Formula; Space group; Case; Theory; Remark; Result
hydroxylated α-Al2O3 (0001) facet with bridge-bonded OH at a surface concentration of 15.3/nm²; -; "C atom (in a molecule with no bond to the surface; bonded to O and Co; one of 6 alike) of intact adsorbed dicobalt hexacarbonyl tert-butylacetylene, at a coverage of 0.73/nm²"; HSE06 ΔSCF on r2SCAN+rVV10 geometries; "its lab check passed, but had no case like this; less sure, as electrons probably drifted into a level that the hole pulls down"; C 1s binding energy (referenced to the vacuum level of the adsorbate-free surface, calibrated to one measured line) 292.69 eV
monoclinic hafnium oxide; P21/c; Ba_Hf–Nb_Hf, charge 0, spin 1/2, about C1 symmetry, nucleus: Hf with 7 O at 2.03 to 2.22 Å, 2.17 Å from the atom with the most spin; HSE; "this charge is never the stable one; the isotropic part lacks core polarization"; "¹⁷⁷Hf principal hyperfine coupling constant (smallest in magnitude) -9.01 MHz; principal component of A(¹⁷⁷Hf) with the second-largest magnitude -9.37 MHz; largest-magnitude principal value of the ¹⁷⁷Hf hyperfine tensor -10.8 MHz"
a-SiO2 with 4.1 F atoms/nm²; -; "etch step (*O)SiF3 + FNO(g) → *ONO + SiF4(g) (FNO breaking the last Si-O back bond; once the site has reacted with 2 HF), four-coordinate Si site, Si-F = 1.56/1.57/1.57 Å and Si-O = 1.60 Å in the initial state, 1.60 Å bond dissociates, 1.45 nm² periodic cell"; transition-state theory on RPBE//r2SCAN+rVV10; "r2SCAN+rVV10 missed its lab check on barriers; a lower path may exist; one patch of a glass that a learned potential made; one site of one small amorphous model; the surface is metastable, as it has a lower form"; "common logarithm of the rate in s⁻¹ per empty site for crossing the barrier from the gas at 1 Torr and 25 °C -17.0; common logarithm of the rate in s⁻¹ per empty site for crossing the barrier from the gas at 1 Torr and 250 °C -9.6; common logarithm of the rate in s⁻¹ per empty site for crossing the barrier from the gas at 1 Torr and 600 °C -5.4; log10 of the rate constant in s⁻¹ for reaction from the adsorbed state at 25 °C -10.2; log10 of the rate constant in s⁻¹ for reaction from the adsorbed state at 250 °C -1.4; log10 of the rate constant in s⁻¹ for reaction from the adsorbed state at 600 °C 3.3"
the gas-phase reaction MoOCl4 + Si(OH)3(Si(OH)3) → MoO(Si(OH)3)Cl3 + SiCl(OH)3; -; "second reactant: a molecular model of an oxygen vacancy, which is an Si-Si bond; surface modeled: silica"; ωB97X-D3(BJ); -; "Mo–Cl bond distance (reacting bond, first reactant) 2.27 Å; Mayer bond order of the reacting Mo-Cl bond in the first reactant 1.09; Hirshfeld atomic charge on molybdenum in reactant 1 0.82 e; interatomic distance of the second reactant's Si–Si bond involved in the reaction 2.32 Å; bond order (Mayer) of the second reactant's Si-Si bond involved in the reaction 0.88; Hirshfeld partial charge on Si at the reaction site of the second reactant 0.42 e"
indium phosphide; F-43m; P-site C at the 90° In-core Shockley partial, Burgers vector 1/6⟨112⟩, line along ⟨110⟩, glide plane (111), core structure: glide set, with the double-period reconstruction, one defect per 16.7 Å of line; HSE06 on r2SCAN geometries; "the same calculation in r2SCAN missed its lab check in Si; includes the potential of a charged line, which depends on the cell"; "segregation energy to the dislocation with E_F at VBM + 0.82 eV, sign chosen so that positive means attraction 0.66 eV; segregation energy to the dislocation with E_F at VBM + 1.35 eV, sign chosen so that positive means attraction -0.15 eV"
surface-bound H atom on the Si-terminated ZrSi2(021) slab; -; axes c < a < b, 1.6 H atoms/nm², most stable site; rev-vdW-DF2; -; "H vibrational frequency (lowest of three modes, frozen lattice) 555 1/cm; middle of three vibrational eigenfrequencies with only the H atom free to move 605 1/cm; H vibrational frequency (highest of three modes, frozen lattice) 1741 1/cm"
adsorbate-free TiN(100); -; one impact of a neutral 25 eV Ar atom, θ_i = 0° from the normal, aim point 0.1 Å off the center of the widest top-layer gap, impact parameter b = 1.40 Å (top N) and 1.58 Å (top N), T_slab = 0 K, depth = 0 at the topmost host atom, positive downward; r2SCAN molecular dynamics; one trajectory, not a mean; "depth of the projectile at t = 1.2 fs -3.82 Å; depth of the projectile at t = 7.1 fs -3.17 Å; depth of the projectile at t = 13 fs -2.52 Å; depth of the projectile at t = 19 fs -1.87 Å; depth of the projectile at t = 25.5 fs -1.23 Å; depth of the projectile at t = 32.4 fs -0.74 Å"
adsorbate-free Ir (111) facet; -; "N atom (in C6H18N3Ti; bonded to 2 C and Ti) of the adsorbed product of the step Ti(NMe2)4 → Ti(NMe2)3* + NMe2*, at a coverage of 0.98/nm²"; PBEsol ΔSCF on r2SCAN+rVV10 geometries; "not checked against measurements; the product may have lower forms; the hole is probably overscreened in this small cell"; N 1s BE shift vs. N bonded to 2 C and Ti in Ti(NMe2)4(g) (adsorbate-free surface WF added) 0.58 eV